compound, symmetry, case, functional, remark, result
C7H9NO6S, #2, -, HSE06+D3(BJ), -, computed band gap 4.33 eV
Si3GeC4, Amm2, at 3 GPa, vdW-DF3-opt2, -, volume 11.2 Å³/atom
C14H10Br4FeS9, P-1, -, DFT-LDA, -, net moment 0.13 μB/atom
Nb5MoCo4, P4/mmm, -1% biaxial strain in the (001) plane, PET-OMat-S (machine-learned potential), doubtful: it relaxed to a cell whose proportions differ from the given one's by over 8%, volume 15.1 Å³/atom